DFT results

amorphous InGaZnO4 (cooled at 3 K/ps), O atom (bonded to 2 Ga and 2 Zn; 3.75 Å from the defect) at interstitial H (charge +1; as a hydroxyl; nearest metals In at 2.5 Å, In at 2.7 Å, In at 2.7 Å, Zn at 2.7 Å and Ga at 2.7 Å) by HSE06 on r2SCAN geometries (remark: such values missed their lab check; a learned potential made the glass) → ¹⁷O quadrupole coupling constant (C_Q) -3.21 MHz
amorphous indium zinc oxide with an atomic In:Zn ratio of 2:1, O atom (bonded to 3 In and 1 Zn; to 3 In without the defect; 3.42 Å from the defect) at an O vacancy (charge +2; the missing O was bonded to 3 In and 1 Zn; nearest metals Zn at 1.9 Å, In at 2.3 Å, In at 2.6 Å, In at 2.7 Å and In at 3.2 Å) by HSE06 on r2SCAN geometries (remark: such values missed their lab check; a learned potential made the glass) → ¹⁷O quadrupole coupling constant (C_Q) 4.07 MHz
amorphous In-Ga-Zn oxide (In:Ga:Zn = 1:2:1), O atom (bonded to 1 In and 2 Ga; 3.46 Å from the defect) at an O vacancy holding two H (charge +2; as one H on metal and a hydroxyl; the missing O was bonded to 1 Ga and 3 Zn; nearest metals Zn at 1.8 Å, Zn at 1.9 Å, Zn at 2.1 Å, Ga at 2.4 Å and In at 3.4 Å) by r2SCAN meta-GGA (remark: such values missed their lab check; a learned potential made the glass) → ¹⁷O quadrupole coupling constant (C_Q) 3.42 MHz, quadrupolar asymmetry 0.79
amorphous In-Ga-Zn oxide (In:Ga:Zn = 5:1:6), O atom (bonded to 2 In and 2 Zn at 1.98 to 2.38 Å), defect-free, quenched sample 1 by LAK on r2SCAN geometries (remark: such values missed their lab check; a learned potential made the glass; the sign means little, as η is near 1) → ¹⁷O quadrupole coupling constant (C_Q) 4.26 MHz
amorphous 2:2:1 indium-gallium-zinc oxide, O atom (bonded to 1 In and 2 Ga; 1.72 Å from the defect) at interstitial H (charge +1; as a hydroxyl; nearest metals Ga at 2.4 Å, In at 2.5 Å, Ga at 2.7 Å, Ga at 2.8 Å and In at 3.2 Å) by HSE06 on r2SCAN geometries (remark: such values missed their lab check; a learned potential made the glass) → ¹⁷O quadrupole coupling constant (C_Q) 3.84 MHz
amorphous 2:1:1 indium-gallium-zinc oxide, O atom (bonded to 2 In and 1 Zn; 3.71 Å from the defect) at an O vacancy holding one H (charge -1; as H on metal; the missing O was bonded to 3 In and 1 Zn; nearest metals Zn at 1.8 Å, In at 2.2 Å, In at 2.7 Å, In at 2.8 Å and In at 3.4 Å) by r2SCAN meta-GGA (remark: such values missed their lab check; a learned potential made the glass; it may ionize in a larger cell; metals trap two of the electrons, and in HSE06 such forms are almost never as stable as charge +1) → ¹⁷O quadrupole coupling constant (C_Q) -2.08 MHz, quadrupolar asymmetry 0.20
amorphous 2:1:2 indium-gallium-zinc oxide, O atom (bonded to 1 In, 1 Ga and 1 Zn; 2.71 Å from the defect) at an O vacancy holding two H (charge +2; as one H on metal and a hydroxyl; the missing O was bonded to 2 In, 1 Ga and 1 Zn; nearest metals Zn at 1.9 Å, In at 2.2 Å, Ga at 2.4 Å, In at 2.6 Å and Zn at 3.2 Å) by r2SCAN meta-GGA (remark: such values missed their lab check; a learned potential made the glass) → ¹⁷O quadrupole coupling constant (C_Q) 4.24 MHz, quadrupolar asymmetry 0.47
amorphous 4:2:3 indium-gallium-zinc oxide, O atom (of a hydroxyl; neighbours In at 2.14 Å (which has 5 O), In at 2.22 Å (6 O); H at 0.974 Å; 0.97 Å from the defect) at interstitial H (charge -1; as a hydroxyl; nearest metals In at 2.6 Å, In at 2.7 Å, In at 3.0 Å, Zn at 3.0 Å and In at 3.2 Å) by LAK on r2SCAN geometries (remark: such values missed their lab check; a learned potential made the glass; metals trap two of the electrons, and in HSE06 such forms are almost never as stable as charge +1) → ¹⁷O quadrupole coupling constant (C_Q) -6.13 MHz, quadrupolar asymmetry 0.37
amorphous 5:1:3 indium-gallium-zinc oxide, O atom (bonded to 4 In; 3.60 Å from the defect) at interstitial H (charge +1; as a hydroxyl; nearest metals In at 2.5 Å, In at 2.6 Å, In at 2.7 Å, In at 2.7 Å and In at 3.0 Å) by HSE06 on r2SCAN geometries (remark: such values missed their lab check; a learned potential made the glass) → ¹⁷O quadrupole coupling constant (C_Q) -3.12 MHz
amorphous gallium zinc oxide with an atomic Ga:Zn ratio of 1:5, O atom (neighbours Zn at 1.84 Å (which has 3 O), Zn at 1.89 Å (4 O), Zn at 1.94 Å (4 O); 2.89 Å from the defect) at an O vacancy (charge 0; the missing O was bonded to 1 Ga and 2 Zn; nearest metals Ga at 1.6 Å, Zn at 1.7 Å, Zn at 2.4 Å, Zn at 2.8 Å and Zn at 2.8 Å) by r2SCAN meta-GGA (remark: such values missed their lab check; a learned potential made the glass) → ¹⁷O quadrupole coupling constant (C_Q) 4.12 MHz, quadrupolar asymmetry 0.36
amorphous In-Ga-Zn oxide (In:Ga:Zn = 1:3:2), O atom (bonded to 2 Ga and 2 Zn; 2.48 Å from the defect) (the higher in coupling of 2 such) at an O vacancy holding two H (charge 0; as two H on metals; the missing O was bonded to 1 Ga and 3 Zn; nearest metals Ga at 1.8 Å, Zn at 2.0 Å, Zn at 2.2 Å, Zn at 2.2 Å and Ga at 3.0 Å) by r2SCAN meta-GGA (remark: such values missed their lab check; a learned potential made the glass; the sign means little, as η is near 1) → ¹⁷O quadrupole coupling constant (C_Q) 2.84 MHz, quadrupolar asymmetry 0.97
amorphous 10:1:1 indium-gallium-zinc oxide, O atom (bonded to 3 In at 2.04 to 2.09 Å), undefected host, quenched structure no. 4 by r2SCAN with semicore states (remark: such values missed their lab check; a learned potential made the glass; the sign means little, as η is near 1) → ¹⁷O quadrupole coupling constant (C_Q) 2.05 MHz